Calculated properties

Within DFT (r2SCAN), Ni substituting for Ti at the (131) twin boundary in C54 TiSi2 (substituting for Ti 1.0 Å from the boundary plane, one solute atom per 0.73 nm², with a the shortest axis and c the longest) (remark: not checked against measurements) is found to have a segregation energy from a substitutional site in bulk TiSi2 (negative if bound) of -0.74 eV.